Computed values

r²SCAN+SOC gives NiCu3 in R-3m a density of states within about 0.4 eV of the Fermi level of 0.597 states/eV per atom.
r2SCAN gives a neutral In vacancy (next to 4 P) in In3GaP2Sb2 in R3m (32-atom cell) a density of states within about 0.4 eV of the Fermi level of 0.260 states/eV per atom.
r2SCAN gives monoclinic In2AsPS2 in No. 6 a density of states within about 0.4 eV of the Fermi level of 0.109 states/eV per atom and an energy of mixing from InAsS and InPS in the P21/m structure of 1.000 meV/atom.
LDA gives a Ti-for-Pt substitution in 1T-platinum ditelluride (25% Ti) (remark: doubtful: the average over energy may be far from the value at the Fermi level itself, and can even change the other way) a density of states within about 0.4 eV of the Fermi level of 0.421 states/eV per atom.
LDA gives triclinic NiCu7Zn4 intermetallic in No. 2 a density of states within about 0.4 eV of the Fermi level of 0.331 states/eV per atom.
SOGGA gives Pd substituting for Au (next to 2 Au and 10 Cu) in Au3Cu13 in Amm2 (1 in 6) a density of states within about 0.4 eV of the Fermi level of 0.299 states/eV per atom.
HISS gives a Bi-for-Si substitution in A15 Nb3Si in No. 223 (12.5% Bi) a density of states within about 0.4 eV of the Fermi level of 0.785 states/eV per atom.
optB88-vdW predicts that a neutral Ru-on-Li antisite defect in cubic lithium strontium ruthenium oxide LiSr2RuO6 in No. 225 (40-atom cell) has a density of states within about 0.4 eV of the Fermi level of 0.586 states/eV per atom.
BLYP gives an Au-for-Sc substitution in CrB-type scandium monosilicide in No. 63 (1 in 14) a density of states within about 0.4 eV of the Fermi level of 0.547 states/eV per atom.
r2SCAN predicts that a Cr-for-Si substitution in trigonal diiron silicide in No. 164 (1 in 12) (remark: doubtful) has a density of states within about 0.4 eV of the Fermi level of 0.506 states/eV per atom, a spin polarisation near the Fermi level of 9.81 %, a net spin moment of the cell of 22.7 μB and a largest spin moment on one atom of 2.792 μB.
HSE06 gives Ta4Co7IrAl4 in Fd-3m (far pair) a density of states within about 0.4 eV of the Fermi level of 0.132 states/eV per atom, a spin polarisation near the Fermi level of 90.10 %, a net spin moment of the cell of 16 μB and a largest spin moment on one atom of 1.501 μB.
GAM predicts that tetragonal Sc6ZnIn intermetallic in No. 123 has a density of states within about 0.4 eV of the Fermi level of 1.404 states/eV per atom.
r²SCAN+SOC predicts that a neutral vacancy on the vanadium sublattice (site 1 of 2) in hexagonal vanadium gold copper carbide V4AuCuC2 in No. 187 (32-atom cell) has a density of states within about 0.4 eV of the Fermi level of 0.706 states/eV per atom.
r2SCAN gives a neutral Mo vacancy (site 3 of 3) in Mo3Co2PtAl2 in Pm (32-atom cell) (remark: doubtful: the cells may be in different spin or electronic states, so their differences needn't come from the stated change) a density of states within about 0.4 eV of the Fermi level of 0.689 states/eV per atom and a net spin moment of the cell of 15.23 μB.
HSE06 predicts that a neutral Pb vacancy (site 1 of 2) in PtNiPb2O6 in R3 (40-atom cell) (remark: not the ground state) has a density of states within about 0.4 eV of the Fermi level of 0.174 states/eV per atom, a spin polarisation near the Fermi level of -13.14 %, a net spin moment of the cell of 7.401 μB and a largest spin moment on one atom of 1.734 μB.
r2SCAN gives Zn substituting for Ga (5-fold site) in Sr2Pd4AuGa3 in P-4m2 (6.67% Zn) a density of states within about 0.4 eV of the Fermi level of 0.417 states/eV per atom.